DFT results

[ωB97M-V/SMD//B3LYP-D4] second transition state in the aqueous oxidation of the Si-H bond of SiH-H on an edge of a ten-atom cage cut from silicon and capped with H, as on a (100) face (a cluster model of silicon) by ClO⁻, 3 further explicit waters, etchant at 1 mol/L, multistep oxidation; at this point: H-O forms, Si-H breaks and O-Cl breaks: Si-H Wiberg bond order (bond to the leaving group) = 0.62, intrinsic atomic orbital charge on the central Si = 0.56 e, intrinsic atomic orbital charge on the leaving H = -0.10 e
[ωB97M-V/SMD//B3LYP-D4] the second transition state in the aqueous cleavage of the Si-H bond of Si(OSiH3)2(SiH3)-H (a cluster model of silicon's native oxide) by water (helped by NH3), 3 further explicit waters, etchant at 1 mol/L, associative path; at this point: Si-H breaks and H transfer: Si-H Wiberg bond order (bond to the leaving group) = 0.23, intrinsic atomic orbital charge on the central Si = 1.42 e, intrinsic atomic orbital charge on the leaving H = -0.31 e
[ωB97M-V/SMD//B3LYP-D4] first transition state in the aqueous cleavage of the Si-H bond of Si(GeH3)3-H (a cluster model of SiGe) by water (helped by NH3), 3 further explicit waters, etchant at 1 mol/L, associative path; at this point: Si-O forms and H transfer: Si-H Wiberg bond order (bond to the leaving group) = 0.93, intrinsic atomic orbital charge on the central Si = 0.29 e, intrinsic atomic orbital charge on the leaving H = -0.12 e, Si-O Wiberg bond order (forming bond) = 0.17
[ωB97M-V/SMD//B3LYP-D4] first transition state in the aqueous oxidation of the Si-H bond of SiF3-H by H2O2 with HCl, 3 further explicit waters, etchant at 1 mol/L, its parts already together, multistep oxidation; at this point: Si-O forms and H transfer: Si-H Wiberg bond order (bond to the leaving group) = 0.84, intrinsic atomic orbital charge on the central Si = 1.79 e, intrinsic atomic orbital charge on the leaving H = -0.21 e, Si-O Wiberg bond order (forming bond) = 0.33
[ωB97M-V/SMD//B3LYP-D4] first transition state in the aqueous cleavage of the Si-H bond of Si(SiH3)3-H (a cluster model of silicon) by HF, 6 further explicit waters, etchant at 1 mol/L, associative path; at this point: Si-F forms and 2 H transfers: Si-H Wiberg bond order (bond to the leaving group) = 0.88, intrinsic atomic orbital charge on the central Si = 0.33 e, intrinsic atomic orbital charge on the leaving H = -0.16 e, Si-F Wiberg bond order (forming bond) = 0.25
[ωB97M-V/SMD//B3LYP-D4] second transition state in the aqueous oxidation of the Si-H bond of Si(SiH3)(OH)2-H (a cluster model of silicon) by H2O2 with HF, 3 further explicit waters, etchant at 1 mol/L, its parts already together, multistep oxidation; at this point: H-O forms, Si-H breaks, O-O breaks and 2 H transfers (remark: probably too high, as this functional overestimates saddles with a long O-O bond): Si-H Wiberg bond order (bond to the leaving group) = 0.53, intrinsic atomic orbital charge on the central Si = 1.33 e, intrinsic atomic orbital charge on the leaving H = -0.18 e
[ωB97M-V/SMD//B3LYP-D4] the second intermediate in the aqueous oxidation of the Si-H bond of Si(SiH3)(CH3)(OH)-H (a cluster model of silicon with carbon) by peracetic acid, 3 further explicit waters, etchant at 1 mol/L, multistep oxidation; at this point: adduct: Si-H Wiberg bond order (bond to the leaving group) = 0.90, intrinsic atomic orbital charge on the central Si = 0.99 e, intrinsic atomic orbital charge on the leaving H = -0.15 e
[ωB97M-V/SMD//B3LYP-D4] second transition state in the aqueous cleavage of the Si-H bond of SiH2(GeH3)-H (a cluster model of SiGe) by OH⁻ with N(CH3)4⁺, 3 further explicit waters, etchant at 1 mol/L, its parts already together, associative path; at this point: Si-H breaks: Si-H Wiberg bond order (bond to the leaving group) = 0.13, intrinsic atomic orbital charge on the central Si = 0.86 e, intrinsic atomic orbital charge on the leaving H = -0.55 e
[ωB97M-V/SMD//B3LYP-D4] the second transition state in the aqueous oxidation of the Si-H bond of SiH3-H by H2O2 with F⁻, 3 further explicit waters, etchant at 1 mol/L, its parts already together, multistep oxidation; at this point: H-O forms, Si-H breaks, O-O breaks and H transfer: Si-H Wiberg bond order (bond to the leaving group) = 0.58, intrinsic atomic orbital charge on the central Si = 0.77 e, intrinsic atomic orbital charge on the leaving H = -0.21 e
[ωB97M-V/SMD//B3LYP-D4] the second transition state in the aqueous oxidation of the Si-H bond of Si(GeH3)3-H (a cluster model of SiGe) by ClO⁻, 3 further explicit waters, etchant at 1 mol/L, multistep oxidation; at this point: H-O forms, Si-H breaks and O-Cl breaks: Si-H Wiberg bond order (bond to the leaving group) = 0.65, intrinsic atomic orbital charge on the central Si = 0.48 e, intrinsic atomic orbital charge on the leaving H = -0.09 e